Simulation summary

Compound; Symmetry; System; Theory; Remark; Result; experiment
trigonal hafnium molybdenum nitride (HfMoN2); P-3m1; -; PET-OMAD-S (machine-learned potential); -; atomic volume 11 Å3/atom; -
PdCo2NiO4; P2/m; -2.25% biaxial strain in the (100) plane; optB88-vdW; doubtful; density of states within about 0.2 eV of the Fermi energy 0.218 states/eV per atom; -
cubic perovskite RbMnF3; -; -; CHGNet 0.3.0+D3(BJ) (machine-learned potential); -; atomic volume 16 Å3/atom; -
monoclinic indium gallium phosphide (In2GaP3); Cm; (001) biaxial strain, ε = -0.5%; PET-OMAD-S (machine-learned potential); -; "strain energy 0.535 meV/atom; mean biaxial stress (tension positive) -0.720 GPa"; -
ZrSSe; P2/m; on the lattice of SnSSe; r2SCAN+D3(BJ); -; "average nearest-neighbor distance ⟨dNN⟩ 2.609 Å; mean bond length between the Zr site and its 6 nearest neighbours 2.631 Å"; -
tetragonal zinc lanthanum oxide (ZnLa2O4); I4/mmm; -; MACE-MPA-0 (machine-learned potential); -; atomic volume 14 Å3/atom; -
cubic CsPbF3; Pm-3m; +1% biaxial strain in the (001) plane; MACE-MPA-0 (machine-learned potential); -; lowest optical-branch frequency at the BZ center (negative for an imaginary mode) -35.65 cm^-1; -
anatase-type SnO2; I41/amd; -; GGA-PBEsol; -; me* 0.22 mₑ; SnO2 (P42/mnm): electron mass = 0.3 m_e (density-of-states)
tetragonal zinc tin oxide (ZnSnO2); P4mm; at 6 GPa; PBE+D2; -; calculated Eg^dir 1.297 eV; -
TlInSeTe; Ima2; +1% biaxial strain in the (010) plane; GGA-PBEsol; -; "unit cell dimension a 7.005 Å; unit-cell parameter b 8.143 Å; unit-cell parameter c 8.286 Å; density 7.389 g cm⁻³; average nearest-neighbor distance ⟨dNN⟩ 2.884 Å; shortest center-to-vertex distance in the Tl coordination polyhedron 3.460 Å"; -
NiAs-type TiTe; -; -; DFT-LDA; -; density of states within about 0.2 eV of the Fermi energy 0.742 states/eV per atom; -
trigonal ordered ZnS0.5Se0.25Te0.25; P3m1; uniaxially strained by +3% along [0001]; GGA-PBEsol; -; "strain energy 6.268 meV/atom; σ (uniaxial, tension positive) 3.245 GPa"; -